Task: estimate the HSE06 result for bromine replacing selenium in TiCu2Se3 (C2/m) (site 4i at 0.09 0 0.84) (remark: further charges may be stable).
Answer: (+1/0) thermodynamic transition level above the valence band edge 0.43 eV and donor ionization energy (+1/0) 0.41 eV

Q: What does HSE06 give for O vacancy in AgIn(SO4)2 (C2/m) (site 4i at 0.27 0 0.11) (remark: further charges may be stable)?
A: The (+2/0) thermodynamic transition level above the valence band edge is 0.66 eV and the (+2/0) thermodynamic transition level below the conduction band edge is 3.65 eV.

Q: What does r²SCAN with HSE06 band edges give for an oxygen interstitial in Ga2Na8O7 (P21/c)?
A: The (+1/0) thermodynamic transition level above the valence band edge is 0.68 eV.

Q: What does DD-RSH-CAM give for an antimony vacancy in ZnSr2SbP (P21/m) (remark: further charges may be stable)?
A: The (+1/0) thermodynamic transition level above the valence band edge is 1.10 eV and the donor ionization energy (+1/0) is 0.03 eV.